Hf2TiSnTe2S6 [Pm, no. 6]
functional: SevenNet-l3i5 (machine-learned potential)
remark: doubtful: it includes the strain energy of another functional's geometry
energy of mixing ΔE_mix (reference states: Hf2TiSnS8 and Hf2TiSnTe8, both in space group P2/m): -19.46 meV/atom